{"formula": "hydroxylated (101) face of α-cristobalite (SiO2) bearing 4.9 Q³ silanols per nm²", "case": "etch step (*O)SiF3 + HF(g) + NH3(g) → *OH + NH3(g) + SiF4(g) (HF breaking the last Si-O back bond, with NH3 as the proton's relay), 1.63 nm² supercell", "xc": "HSE06-D3(BJ)//r2SCAN+rVV10 with a ωB97M-V cluster correction", "remark": "r2SCAN+rVV10 missed its lab check on barriers; a barrierless path may exist; a higher saddle may lie on the way; a lower path may exist; the saddle covers only a later part of the step", "transition state energy ETS referenced to the free reactants [eV]": -0.98}
{"formula": "monoclinic hafnium oxide", "sg": "P21/c", "case": "C replacing O next to Ba replacing Hf (CO–BaHf), +1 charge state, spin-1/2, at the O site with 3 Hf neighbors at an average distance of 2.08 Å, near-C1 symmetry", "xc": "r2SCAN on HSE06 geometries", "remark": "this charge is never the stable one", "integrated spin density summed over all Ba sites [electrons]": 0.01, "integrated spin density summed over all C sites [electrons]": 0.62, "integrated spin density summed over all Hf sites [electrons]": 0.09, "integrated spin density summed over all O sites [electrons]": 0.28}